Simulation summary

Compound; System; Theory; Remark; Result
otherwise H-covered Si(001)-2×1 with rebonded SB steps; reaction SiH3Cl(g) → SiH2Cl* + H* (dissociative adsorption) at two neighbouring rebonded atoms at a step's foot (bare Si and bare Si), 4.73 nm² cell; rev-vdW-DF2//r²SCAN+rVV10; "r2SCAN+rVV10 missed its lab check on barriers; a barrierless path may exist"; "surface reaction barrier from the adsorbed reactant, E_act -0.08 eV; relative energy of the transition state (zero = separated reactants) -0.46 eV; activation energy for the back reaction 2.09 eV; maximum uphill energy along the reaction pathway, from any state to any later one 0.00 eV"
(101)-oriented SiO2 in the alpha-cristobalite phase with 4.9 surface Cl atoms per nm²; etch step (*O)3SiCl + HF(g) → (*O)3SiF + HCl(g) (HF replacing Cl), computational cell spanning 1.63 nm² in the surface plane; rev-vdW-DF2//r²SCAN+rVV10; r2SCAN+rVV10 missed its lab check on barriers; "E(TS) − E(adsorbed reactants) 1.24 eV; transition state energy E_TS referenced to the free reactants 1.03 eV; E_a,rev (from adsorbed products) 1.69 eV; overall energy barrier (largest increase from any state to a subsequent one, including desorption) 1.24 eV"
2×1-reconstructed clean Si(001); "reaction AsH2C(CH3)3(g) → AsHC(CH3)3* + H* (dissociative adsorption; AsHC(CH3)3 goes to the Si atom and H to the Ge atom) at the two atoms of one dimer (bare Si and bare Ge), cell cross-section 2.36 nm² parallel to the surface"; rev-vdW-DF2//r²SCAN+rVV10; r2SCAN+rVV10 missed its lab check on barriers; "surface reaction barrier from the adsorbed reactant, E_act 0.70 eV; relative energy of the transition state (zero = separated reactants) -0.67 eV; activation energy for the back reaction 1.20 eV"
clean Ge(001)-2×1, strained by −3.0% in its plane; reaction PH3(g) → PH2* + H* (dissociative adsorption) at the two atoms of one dimer (bare Ge and bare Ge), 2.41 nm² cell; RPBE//r²SCAN+rVV10; r2SCAN+rVV10 missed its lab check on barriers; "surface reaction barrier from the adsorbed reactant, E_act 0.93 eV; relative energy of the transition state (zero = separated reactants) 0.56 eV; activation energy for the back reaction 1.32 eV"
amorphous Al2O3 with 7.2 OH/nm²; "reaction [C2H5O]* + Mo(PhEt)2 → [C2H5O]Mo(PhEt)* + PhEt (Mo(PhEt)2 = bis(ethylbenzene)molybdenum) at a full inhibitor layer of ethanol (bound by EtOH + OH* → C2H5O* + H2O; 5.4 per nm²), less one molecule per cell,, cell footprint 1.11 nm²"; HSE06-D3(BJ)//r²SCAN+rVV10; "not checked against measurements; crowded by its periodic images; from a constrained structure, not a true saddle; one patch of a glass that a learned potential made; the slab has a lower form; the top may be a constrained point on the way into the layer"; E_TS − E_IS, with the adsorbed state as initial state (IS) 3.18 eV
(0001) surface of β-Si3N4 terminated by F (6.0 nm⁻²) and NH (6.0 nm⁻²); etch step (*N)2(*NH)SiF + HCl(g) → (*N)2SiClF···*NH2 (HCl adding across the Si-N back bond (to *NH)), computational cell spanning 1.50 nm² in the surface plane; HSE06-D3(BJ)//r²SCAN+rVV10 with a ωB97M-V cluster correction; r2SCAN+rVV10 missed its lab check on barriers; "E(TS) − E(adsorbed reactants) 1.39 eV; transition state energy E_TS referenced to the free reactants 1.13 eV; energy barrier for the reverse reaction 0.27 eV; largest energy rise from any state to a later one on the reaction profile (overall barrier) 1.39 eV"